Within LDA, a neutral S-on-Sn antisite in HfSnTe₃S (No. 6) (relative to the pure elements, supercell of 24 atoms) (remark: doubtful: it includes the strain energy of another functional's geometry) is found to have a defect formation energy of 1.05 eV.